With RPBE//rev-vdW-DF2, we obtain for ring opening of adsorbed cyclo[CCH(O)CCHCHCH] to CCHCHCHCCHO* on Mo(111) an E_TS − E_IS, with the adsorbed reactant as initial state of 0.86 eV.
Calculations on splitting of chemisorbed HF into fluorine and hydrogen adatoms on Rh(111) pre-covered by fluorine at 13.9 atoms/nm² (simulation cell of 1.01 nm² in the surface plane) with optB88-vdW//rev-vdW-DF2 (remark: the same calculation in rev-vdW-DF2 missed its lab check on clean surfaces' barriers; an adsorbed state may be short-lived; the reactant is unbound in this method, so this means little; the top lies below the separated reactants or products) yield an E_TS − E_IS, with the adsorbed reactant as initial state of 2.15 eV.
With RPBE//rev-vdW-DF2, we obtain for CH3C(C)C(CH3)CHO(ads) → CH3C(C)C(CH3)CO(ads) + H(ads) on the Ru(10-15) surface an E_TS − E_IS, with the adsorbed reactant as initial state of 0.82 eV.
With RPBE//rev-vdW-DF2, we obtain for SiH2F2(ads) → SiH2F(ads) + F(ads) on the Ir(211) surface (remark: it probably has a faster way to split; the reactant is unbound in this method, so this means little) an E_TS − E_IS, with the adsorbed reactant as initial state of 0.78 eV.
Calculations on the elementary step CoF* → Co* + F* on Co/Si-terminated CoSi(100) with rev-vdW-DF2 (remark: this method missed its lab check; the saddle has no imaginary mode on a rigid slab) yield an E_TS − E_IS, with the adsorbed reactant as initial state of 0.46 eV.
Calculations on CHCHCCHCHC(ads) → CCHCHCCHC(ads) + H(ads) on the Co(0001) surface with rev-vdW-DF2 (remark: this method missed its lab check) yield an E_TS − E_IS, with the adsorbed reactant as initial state of 0.48 eV.
Calculations on the reaction CH3C* → CH2C* + H* on Si-terminated CoSi2(111) with RPBE//rev-vdW-DF2 yield an E_TS − E_IS, with the adsorbed reactant as initial state of 1.03 eV.
Calculations on the reaction Rh(acac)(CO)* → Rh(CO)* + acac* on Al/Rh-terminated RhAl(110) (acac: acetylacetonate) with RPBE//rev-vdW-DF2 yield an E_TS − E_IS, with the adsorbed reactant as initial state of 0.43 eV.
Calculations on the reaction Sc(C2H5)Cp2* → Sc(C2H4)Cp2* + H* on Al/Sc-terminated Al3Sc(111) with r²SCAN+rVV10//rev-vdW-DF2 (remark: the same calculation in rev-vdW-DF2 missed its lab check) yield an E_TS − E_IS, with the adsorbed reactant as initial state of 0.94 eV.
With optB88-vdW//rev-vdW-DF2, we obtain for IrH(CO)3* → Ir(CO)3* + H* on Al/Ir-terminated IrAl(110) (remark: the same calculation in rev-vdW-DF2 missed its lab check) an E_TS − E_IS, with the adsorbed reactant as initial state of 0.05 eV.
With r²SCAN+rVV10//rev-vdW-DF2, we obtain for the reaction CNH2* → NH2* + C* on Ni-terminated δ-Ni2Si(100) (axes b < a < c) (remark: the same calculation in rev-vdW-DF2 missed its lab check; the surface itself rearranges) an E_TS − E_IS, with the adsorbed reactant as initial state of 1.45 eV.
Calculations on SiBrCl* → SiCl* + Br* on the Si-terminated tetragonal WSi2(112) surface with r²SCAN+rVV10//rev-vdW-DF2 (remark: the same calculation in rev-vdW-DF2 missed its lab check) yield an E_TS − E_IS, with the adsorbed reactant as initial state of 0.21 eV.
Calculations on N2H4(a) → 2 NH2(a) over W(110) with rev-vdW-DF2 (remark: this method missed its lab check) yield an E_TS − E_IS, with the adsorbed reactant as initial state of 0.25 eV and a TS energy vs. gas-phase reactant of -1.59 eV.
Calculations on the reaction RhCl(CO)* → Rh(CO)* + Cl* on Si-terminated MnP-type RhSi(011) (axes b < a < c) with optB88-vdW//rev-vdW-DF2 (remark: the same calculation in rev-vdW-DF2 missed its lab check) yield an E_TS − E_IS, with the adsorbed reactant as initial state of 0.31 eV.
Calculations on AlH2Cl* -> AlH2* + Cl* on γ-TiAl(110) with Al termination with rev-vdW-DF2 (remark: this method missed its lab check; a bond is so stretched that an adsorbate may be little more than its pieces) yield an E_TS − E_IS, with the adsorbed reactant as initial state of 0.55 eV.
With optB88-vdW//rev-vdW-DF2, we obtain for the reaction CO* → C* + O* on Mo/Si-terminated tetragonal MoSi2(110) (remark: the same calculation in rev-vdW-DF2 missed its lab check; a much lower path may exist) an E_TS − E_IS, with the adsorbed reactant as initial state of 1.68 eV and a TS energy vs. gas-phase reactant of -0.31 eV.
Calculations on the reaction SiH2Br* → SiH2* + Br* on Si-terminated ZrSi2(021) (axes c < a < b) with r²SCAN+rVV10//rev-vdW-DF2 (remark: the same calculation in rev-vdW-DF2 missed its lab check) yield an E_TS − E_IS, with the adsorbed reactant as initial state of 0.46 eV.
Calculations on the reaction MoCp2(NH)* → MoCp2* + NH* on Mo/N-terminated β-Mo2N(001) with optB88-vdW//rev-vdW-DF2 (remark: the same calculation in rev-vdW-DF2 missed its lab check; the program warned about an electronic state; the barrier may be far too high, as the path may not begin at the reactant's lowest pose) yield an E_TS − E_IS, with the adsorbed reactant as initial state of 0.66 eV.
With RPBE//rev-vdW-DF2, we obtain for SiClCH3* dissociation into SiCH3* and Cl* on the Si-terminated C49-TiSi2(021) surface (a < c < b) an E_TS − E_IS, with the adsorbed reactant as initial state of 0.29 eV.
Calculations on the reaction Ta(cyclo[CCHCHCHCH])* → Ta* + cyclo[CCHCHCHCH]* on N-terminated ε-TaN(10-11) with optB88-vdW//rev-vdW-DF2 (remark: the same calculation in rev-vdW-DF2 missed its lab check; a much lower path may exist) yield an E_TS − E_IS, with the adsorbed reactant as initial state of 2.40 eV.
Calculations on the bond scission of adsorbed AlH(CH3)2Br that gives AlH(CH3)Br* and CH3* on the Al-terminated (110) surface of Al3Ta with RPBE//rev-vdW-DF2 (remark: the barrier may be too low, as DFT didn't follow the whole path) yield an E_TS − E_IS, with the adsorbed reactant as initial state of 0.84 eV.
With rev-vdW-DF2, we obtain for the surface dissociation step CN(ad) → C(ad) + N(ad) on Ti5Si3(0001), Si/Ti termination (remark: this method missed its lab check; the program warned about an electronic state) an E_TS − E_IS, with the adsorbed reactant as initial state of 1.56 eV.
With RPBE//rev-vdW-DF2, we obtain for the elementary step CH3CCH* → CH3CC* + H* over Al/Ni-terminated NiAl(110) with 12.8 Al adatoms per nm² (simulation cell of 0.94 nm² in the surface plane) an E_TS − E_IS, with the adsorbed reactant as initial state of 1.94 eV, a reverse barrier height, E_b,rev, from products at infinite separation on the surface of 0.97 eV, a TS energy vs. gas-phase reactant of 0.84 eV and a change in apparent activation energy relative to the clean surface, both measured from the gas phase of 0.62 eV.